Computed values

tetragonal N$_{2}$NaTa in I-42d, no. 122 by HSE06 → conduction-band effective mass 0.71 mₑ
triclinic Al$_{3}$Ga$_{2}$NP$_{4}$ in P1, no. 1 by r2SCAN (remark: doubtful) → conduction-band effective mass 0.32 mₑ